DFT results

When a neutral As-on-In antisite in InAl3As3Sb [P3m1] (32-atom cell, from the pure elements) is calculated with LDA (remark: doubtful: it includes the strain energy of another functional's geometry), the defect formation energy is 1.53 eV.
We ran PBEsol+DMFT on a neutral P vacancy (8-fold site) in Co7P4 [P-6m2] (33-atom cell) and found that its largest lasting moment of a d shell in the paramagnet is 1.270 μB and its largest instantaneous moment of a d shell is 1.731 μB.
We ran HSE06 on the (010) surface plane of CdSiPAs [Cc] (thickness t = 12.2 Å) and found that its ionization potential is 5.70 eV.
When the neutral Hf vacancy in Hf₂NbAl intermetallic [P4/mmm] (32-site supercell) is calculated with r2SCAN, the density of states within about 0.4 eV of the Fermi level is 0.946 states/eV per atom.
When the (101) surface plane of Zr₄IrPt intermetallic [P4/mcc] (thickness t = 6.3 Å) is calculated with r2SCAN, the surface energy is 1.85 J/m².
We ran HSE06 on neutral antisite Hf on the Zr sublattice in ordered CaHf₀.₅Zr₀.₅Sb₂ [P2/m] (32-site supercell) and found that its density of states within about 0.4 eV of the Fermi level is 0.160 states/eV per atom.
We ran SevenNet-0 (machine-learned potential) on La₂LuNbO₇ (lanthanum lutetium niobium oxide) [Ama2] and found that its energy of formation is -3.34 eV per atom.
We ran r2SCAN+D3(BJ) on Al₂SnI₆ (aluminum tin iodide) [R3] and found that its volume is 41.0 Å³ per atom.
We ran PET-MAD-S 1.6 (machine-learned potential) on neutral antisite Sb on the Mg sublattice in CaMgSb₂ (calcium magnesium antimonide) [Pmmn] (relative to the pure elements, supercell of 32 atoms) and found that its defect formation energy is 2.33 eV.
When the (010) surface of BaCF [C2/m] (4.3 Å film) is calculated with HISS, the electron affinity is 0.89 eV.
We ran LDA on a 2D sheet of Sn₂O₃ (tin oxide) [C2/m] (1 layer thick) and found that its hole mass (harmonic mean over directions) is 0.955 m_e.
We ran HSE06 on the (110) surface of CoPt2 [I4/mmm] (5.7 Å film) (remark: doubtful: it includes the strain energy of another functional's geometry) and found that its surface energy is 2.08 J/m².
When the (112̄0) surface plane of Ir₂Cu₃Al₃ intermetallic [P3m1] (thickness t = 10.4 Å) is calculated with r2SCAN, the surface energy is 1.70 J/m².
We ran TM on the (001) surface plane of LaSn intermetallic [Cmcm] (thickness t = 8.8 Å) and found that its work function is 3.04 eV.
When SnPtO4 [Cmmm] is calculated with r2SCAN+rVV10, the volume is 11.4 Å³ per atom.
When the (101) surface plane of Co₂ZnAl₃ intermetallic [P4/mmm] (thickness t = 10.9 Å) is calculated with N12 (remark: doubtful), the work function is 3.84 eV.
When S incorporated on the Se sublattice in Hf₂Se₃ (hafnium selenide) [R3̄] (x_S = 8.33%) is calculated with r2SCAN, the lattice constant a is 6.447 Å, the lattice constant c is 18.80 Å, the mean distance from the doped site to its 4 nearest neighbours is 2.574 Å and the change in volume per atom is -0.992 %.
We ran PET-OMat-S (machine-learned potential) on Co₃Si₂ (cobalt silicide) [P3̄m1] and found that its volume is 11.6 Å³ per atom.
We ran HSE06 on ZnIn₂S₂Se₂ [P1] and found that its calculated widest gap near the Fermi level is 2.188 eV and its calculated gap between filled and empty levels is 2.188 eV.
We ran r2SCAN on MgZn₅Te₆ (magnesium zinc telluride) [P3m1] and found that its lattice constant a is 4.347 Å and its lattice constant c is 21.56 Å.
When the (100) surface plane of LaPtAuSi₂ (lanthanum platinum gold silicide) [P4/nmm] (thickness t = 6.5 Å) is calculated with PET-OMat-S (machine-learned potential), the surface energy is 1.15 J/m².
We ran r2SCAN on Pd₆AlCd intermetallic [P4/mmm] (remark: doubtful: the cell and its end members may not have kept one structure) and found that its energy of mixing from Pd3Cd and Pd3Al in the Pm-3m structure is 5.144 meV/atom.
When Fe incorporated on the Ge sublattice (site 1 of 2) in GeS₂ [Fdd2] (substitution level 1/12) is calculated with PBEsol (remark: doubtful: it relaxed to a cell whose proportions differ from the given one's by over 8%), the net spin moment of the cell is 4 μB and the largest spin moment on one atom is 2.733 μB.
When neutral antisite Ni on the Ga sublattice in Ni₅GaBi intermetallic [P4/mmm] (relative to the pure elements, supercell of 28 atoms) is calculated with SOGGA, the defect formation energy is 1.77 eV.
When the (100) surface of Pt4Ni4Ga [I4/mmm] (7.8 Å film) is calculated with GAM (remark: doubtful: it includes the strain energy of another functional's geometry), the surface energy is 2.07 J/m².
When the (001) surface plane of Ru₂O₅ (ruthenium oxide) [C2/m] (thickness t = 9.7 Å) is calculated with WC, the density of states within about 0.2 eV of the Fermi level is 0.607 states/eV per atom.
When a neutral Pb-on-Te antisite in Pb4S2SeTe [R-3m] (32-atom cell, from the pure elements) is calculated with PET-OMAD-S (machine-learned potential), the defect formation energy is 1.99 eV.
We ran MS-PBEl on V₃Se₃S [Cm] and found that its density of states within about 0.4 eV of the Fermi level is 0.397 states/eV per atom, its spin polarisation near the Fermi level is 95.93 % and its largest spin moment on one atom is 2.279 μB.
When ordered Sn₀.₅Ge₀.₅O [Pc] is calculated with r2SCAN+rVV10, the density is 5.385 g/cm³, the mean distance to the nearest neighbour is 1.961 Å, the lattice constant a is 4.893 Å, the lattice constant b is 5.460 Å, the lattice constant c is 5.157 Å and the β of the conventional cell is 91.49 °.
We ran LDA on the (100) surface of Mo2RhNi [I4/mmm] (7.5 Å film) and found that its work function is 4.69 eV.
When Y incorporated on the Sc sublattice in ScInGaN₃ (scandium indium gallium nitride) [Cc] (substitution level 1/6) is calculated with SevenNet-0 (machine-learned potential), the substitution energy is 0.57 eV.
When a sheet of NbMo2S2Se4 [Cm] (2 layers) is calculated with r2SCAN+D3(BJ), the work function is 5.73 eV.